| compound | functional | d_min(Si–Mo), adsorbate Si to surface Mo [Å] | Si–I bond distance in the adsorbate [Å] |
|---|---|---|---|
| SiI adsorbate on Mo(110) | rev-vdW-DF2 | 2.46 | 2.47 |